DFT results

We ran HSE06 on interstitial Au in Dy2O3 (Ia-3) (remark: this charge state isn't settled) and found that its distance between Au and its nearest neighbor O in the -2 charge state is 2.47 Å.